cobalt at the (001) twist boundary (Σ5) of fcc iridium, replacing Ir, 2.71 solute atoms per nm² by r2SCAN + Landauer transport (remark: this method missed its lab check on pure metals' clean boundaries; the functionals differ widely on the added resistance; what a magnetic solute adds depends strongly on the functional; the functionals differ on the solute's moment; may not be converged) => spin-up RA product 1.57 fΩ m², AR_↓ 1.27 fΩ m²
GaN (0001) bearing three Cl atoms for each four Ga atoms of the top layer, recoil ejection of GaCl from the surface, E<sub>kick</sub> = 8.724 eV away from the surface along its normal, on GaCl as a whole incl. bridging ligands, single run, 3 Ga-N, 1 Ga-Cl and 1 Cl-Ga anchoring bonds, Ga 2.12 Å below the topmost atom, 1.05 nm² cell, 0 K by r2SCAN molecular dynamics (remark: may be off, as the trajectory didn't conserve energy well) => potential energy gained by the system at time 14.48 fs 1.43 eV, potential energy gained by the system at time 30.21 fs 3.56 eV, potential energy gained by the system at time 49.86 fs 4.61 eV, potential energy gained by the system at time 75.12 fs 6.20 eV, potential energy gained by the system at time 106 fs 6.47 eV, potential energy gained by the system at time 148.1 fs 6.54 eV
gaseous Pt(vtms)(CO)2, name: dicarbonyl(vinyltrimethylsilane)platinum by ωB97X-D3(BJ) => energy of zero-point vibrations 4.690 eV
InGaZnO<sub>4</sub> (indium gallium zinc oxide) [P2/m], substitutional vanadium on the Ga site, Ga and Zn ordered in rows, charge 0, spin 1, about Cs symmetry, nucleus: In with 6 O at 2.16 to 2.23 Å, 3.64 Å from the atom with the most spin by DFT-HSE06 (remark: the isotropic part lacks core polarization) => A(¹¹⁵In) principal value (smallest in magnitude) 17.9 MHz, indium-115 hyperfine tensor eigenvalue with the second-largest absolute value 18.0 MHz, largest-magnitude principal value of the ¹¹⁵In hyperfine tensor 20.4 MHz
zinc blende ZnSe [F-43m], Li<sub>Zn</sub>–V<sub>Zn</sub> pair, charge -1, Cs symmetry, local vibrational mode: the highest of 2 by DFT-r2SCAN => mode frequency (harmonic) 417 cm-1, vibrational wavenumber in the harmonic approximation using a cell with 64 sites and a single k point 420 cm-1, harmonic wavenumber ν̃ of the ⁶Li-labeled defect (⁶Li replacing ⁷Li) 449 cm-1
surface reaction Ru(acac)2(CO)<sub>2</sub>* -> Ru(CH<sub>3</sub>C(O)CHC(CH<sub>2</sub>)O)(acac)(CO)<sub>2</sub>* + H* on the (10-15) surface of Ru precovered with 5.9 CO per nm², 1.69 nm² cell, acac: acetylacetonate by optB88-vdW//rev-vdW-DF2 (remark: the same calculation in rev-vdW-DF2 missed its lab check on clean surfaces' barriers) => transition-state energy relative to the adsorbed reactant 0.75 eV
non-crystalline Ga-Zn oxide of metal composition Ga:Zn = 1:1, Ga atom (bonded to 4 O; 3.89 Å from the defect) at interstitial H (charge -1; as H on metal; nearest metals Zn at 1.6 Å, Zn at 1.7 Å, Ga at 3.2 Å, Ga at 3.2 Å and Ga at 3.5 Å) by HSE06 on r2SCAN geometries (remark: such values missed their lab check; a learned potential made the glass; usually not the lowest form at this charge; includes a lasting rearrangement of the glass) => ⁷¹Ga quadrupolar coupling constant C_Q 16.3 MHz
clean AlN(10-10), C atom (in C2H5; bonded to 3 H and C) of reacted GaEt3 (split into C4H10Ga (on Al and N) and C2H5 (on Al)), adsorbed at a surface density of 1.08 × 10¹⁴ per cm² by PBEsol ΔSCF on r2SCAN+rVV10 geometries (remark: its lab check passed, but had no case like this; other products may be lower) => E<sub>B</sub>(C 1s) (adsorbate-free surface E<sub>vac</sub> = 0, calibrated to one experimental line) 289.33 eV
amorphous InGaZnO_x (In/Ga/Zn molar ratio 4/1/1), O atom (bonded to 2 In, 1 Ga and 1 Zn; 3.11 Å from the defect) at interstitial H (charge -1; as H on metal; nearest metals Zn at 1.6 Å, In at 2.4 Å, Ga at 2.9 Å, In at 3.0 Å and In at 3.0 Å) by DFT-r2SCAN (remark: not checked against measurements; a learned potential made the glass; usually not the lowest form at this charge; without the cell's charged background, about 0.2 eV higher per unit of positive charge; with the core hole its sign may differ) => initial-state ΔBE(O 1s) vs. the O mean in the defect-free film -0.08 eV, initial-state O 1s core-level binding energy shift relative to the same atom in the defect-free structure 0.28 eV
the gas-phase protolysis Al(CH3)ClI + HI → AlClI2 + CH4 by r2SCAN-D4//ωB97X-D3(BJ) (remark: the same calculation in ωB97M-V missed its lab check on activation energies) => singlet TS enthalpy relative to isolated reactants (T = 298 K) 3.0 kJ mol⁻¹
monoclinic ZrO<sub>2</sub>, La<sub>Zr</sub>–Ti<sub>Zr</sub> pair, charge 0, spin 1/2, about C1 symmetry, nucleus: La with 7 O at 2.24 to 2.50 Å, part of the defect, 4.49 Å from the atom with the most spin by PBEsol on HSE06 geometries (remark: a lower, rearranged state exists) => Voronoi spin population of the atom 0.012 electrons
a single Cu adatom at an A step (with a square microfacet) of Zr(0001) by transition-state theory on PBEsol (remark: the same calculation in r2SCAN+rVV10 missed its lab check on barriers) => k<sub>hop</sub>,down per path (T = 25 °C) 4.8 s⁻¹, k<sub>hop</sub>,down per path (T = 100 °C) 1100 s⁻¹, k<sub>hop</sub>,down per path (T = 250 °C) 490000 s⁻¹, k<sub>hop</sub>,down per path (T = 400 °C) 1.5e+07 s⁻¹